Simulation summary

Crystal; Symmetry; Case; Method; Remark; Result
isolated Na⁰–As⁰ atom pair; -; most stable electronic state found; scalar-relativistic r²SCAN; -; "highest occupied molecular orbital energy at a separation of 1.1 Å -4.74 eV; highest occupied molecular orbital energy at a separation of 1.2 Å -4.64 eV; highest occupied molecular orbital energy at a separation of 1.3 Å -4.55 eV; highest occupied molecular orbital energy at a separation of 1.4 Å -4.48 eV; highest occupied molecular orbital energy at a separation of 1.5 Å -4.40 eV; highest occupied molecular orbital energy at a separation of 1.6 Å -4.28 eV"
4H-SiC; P63mc; B on C's site, 4H polytype, charge -1, on the C site with 4 Si at 1.89 Å; DFT-r2SCAN; such values missed their lab check; initial-state C 1s core-level binding-energy shift relative to the perfect crystal, averaged over 11 atoms 3.1 Å from the defect center -0.48 eV